According to r2SCAN, a neutral P antisite on the N site (site 1 of 2) in Al5N4P (I-4m2) (supercell size: 50 atoms) has a D(E) averaged from about 0.4 eV below to about 0.4 eV above EF of 0.035 states/eV per atom.
At the r2SCAN level, Pb incorporated on the Si sublattice in FeRuSi2Y2 (P-4m2) (1 of 8 replaced) shows a D(E) averaged from about 0.4 eV below to about 0.4 eV above EF of 0.698 states/eV per atom.
According to LDA, In incorporated on the Hg sublattice in F6HgNaRb2 (Fm-3m) (1 of 4 replaced) (remark: doubtful: the average over energy may be far from the value at the Fermi level itself, and can even change the other way) has a D(E) averaged from about 0.4 eV below to about 0.4 eV above EF of 0.386 states/eV per atom.
According to r2SCAN+rVV10, B2CoFeLa (I-4m2) (remark: doubtful: the average over energy may be far from the value at the Fermi level itself, and can even change the other way) has a D(E) averaged from about 0.4 eV below to about 0.4 eV above EF of 0.553 states/eV per atom.
According to HSE06, a neutral Se antisite on the Sb site in In3SbSe2 (I4/mmm) (supercell size: 30 atoms) has a D(E) averaged from about 0.4 eV below to about 0.4 eV above EF of 0.274 states/eV per atom.
At the r2SCAN+SOC level, Cd incorporated on the Ga sublattice in Ga2NSc6 (Fm-3m) (1 of 8 replaced) shows a D(E) averaged from about 0.4 eV below to about 0.4 eV above EF of 0.838 states/eV per atom.
According to PBEsol, a neutral Pt antisite on the Sc site (site 2 of 3) in Ni4PtSc5 (P4/mmm) (supercell size: 40 atoms) has a D(E) averaged from about 0.4 eV below to about 0.4 eV above EF of 0.641 states/eV per atom.
According to LDA, NiSn2 (Pnma) has a D(E) averaged from about 0.4 eV below to about 0.4 eV above EF of 0.492 states/eV per atom.
According to SOGGA, CuTi3 (Pm-3n) has a D(E) averaged from about 0.4 eV below to about 0.4 eV above EF of 1.253 states/eV per atom.
According to HISS, Ge incorporated on the C sublattice in niobium gallium carbide MAX phase (P6_3/mmc) (1 of 8 replaced) has a D(E) averaged from about 0.4 eV below to about 0.4 eV above EF of 0.347 states/eV per atom.
According to r2SCAN-L, Au2RhY (P4/mmm) has a D(E) averaged from about 0.4 eV below to about 0.4 eV above EF of 0.195 states/eV per atom.
According to PBEsol, Pb substituting for Ga in Sr4GaSi3 (Pmm2) (1 in 4) (remark: doubtful: the average over energy may be far from the value at the Fermi level itself, and can even change the other way) has a D(E) averaged from about 0.4 eV below to about 0.4 eV above EF of 0.425 states/eV per atom.